Relaxed structures from a DFT study of the reaction AlCl3* → AlCl2* + Cl* on Al/Sc-terminated Al3Sc(111) precovered with 4.3 N(CH3)2 per nm²

They can include metastable forms and reference structures, such as a clean host or a free molecule. Learned potentials proposed many of the starting structures, and made any amorphous part.

A slab (Al48C10H30N5Sc16), relaxed in rev-vdW-DF2 with the first 32 atoms held:
109
Lattice="11.5808 0 0 -5.7904 10.0292 0 0 0 25" pbc="T T F"
Sc 0 0 6
Al 2.895 0 6
Sc 5.79 0 6
Al 8.686 0 6
Al -1.448 2.507 6
Al 1.448 2.507 6
Al 4.343 2.507 6
Al 7.238 2.507 6
Sc -2.895 5.015 6
Al 0 5.015 6
Sc 2.895 5.015 6
Al 5.79 5.015 6
Al -4.343 7.522 6
Al -1.448 7.522 6
Al 1.448 7.522 6
Al 4.343 7.522 6
Al 1.448 0.836 8.364
Al 4.343 0.836 8.364
Al 7.238 0.836 8.364
Al 10.133 0.836 8.364
Sc 0 3.343 8.364
Al 2.895 3.343 8.364
Sc 5.79 3.343 8.364
Al 8.686 3.343 8.364
Al -1.448 5.85 8.364
Al 1.448 5.85 8.364
Al 4.343 5.85 8.364
Al 7.238 5.85 8.364
Sc -2.895 8.358 8.364
Al 0 8.358 8.364
Sc 2.895 8.358 8.364
Al 5.79 8.358 8.364
Al 0.042 1.723 10.72
Sc 8.752 1.703 10.717
Al 1.445 4.178 10.717
Al 4.358 4.178 10.699
Sc 0.063 6.725 10.68
Al 2.919 6.728 10.716
Al -4.336 9.179 10.68
Al -1.385 9.21 10.744
Al 4.355 9.207 10.709
Sc 2.913 1.673 10.795
Al 5.795 1.662 10.812
Al 7.274 4.195 10.774
Al -2.918 6.677 10.821
Al -1.43 4.203 10.854
Sc 5.775 6.707 10.877
Al 1.476 9.216 10.878
Al 7.178 2.488 12.94
Al -1.495 7.498 12.909
Al 5.659 4.825 13.039
Sc 2.895 5.011 12.983
Al 0.09 5.063 12.998
Al -2.977 9.82 12.97
Sc -5.749 10.023 12.974
Al 3.061 9.997 13.03
Al 1.417 2.553 13.213
Al 1.577 7.526 13.348
Al -1.308 2.506 13.405
Al 4.235 2.506 13.438
Al 7.18 7.516 13.438
Sc 8.689 4.99 13.53
Sc -0.044 10.003 13.51
Al 4.326 7.55 13.822
N 0.686 8.415 14.937
N -3.677 6.486 15.023
N 4.683 1.438 15.065
N -1.928 3.448 15.054
H 7.387 0.305 15.173
H 6.909 4.606 15.213
H 2.887 0.277 15.282
H 8.098 2.046 15.328
H -0.573 6.766 15.329
H -0.188 4.653 15.386
H 6.265 2.782 15.473
H -2.414 8.123 15.466
N 4.354 7.464 15.696
C 1.475 9.371 15.721
C 7.073 5.544 15.787
H 3.114 5.76 15.823
C 3.585 0.887 15.877
C 8.877 2.546 15.916
C -0.892 4.01 15.935
C 0.117 7.434 15.864
H 2.502 9.018 15.921
H 5.528 9.196 15.95
C 5.453 2.272 16.001
H 6.073 5.949 16.005
C -3.08 7.422 15.984
H 2.985 1.694 16.346
H 0.9 6.81 16.333
H 9.523 1.764 16.366
H -0.289 3.21 16.413
H 4.809 3.047 16.468
C 3.661 6.465 16.478
H -3.852 8.01 16.513
C 4.977 8.45 16.55
H 3.986 0.249 16.689
H 8.388 3.094 16.744
H -1.356 4.611 16.742
H 7.579 5.261 16.727
H -2.493 6.875 16.744
H -0.444 7.938 16.671
H 0.965 9.604 16.672
H 5.891 1.667 16.817
H 4.345 5.859 17.115
H 2.92 6.919 17.172
H 4.236 9.002 17.172
H 5.698 7.997 17.266
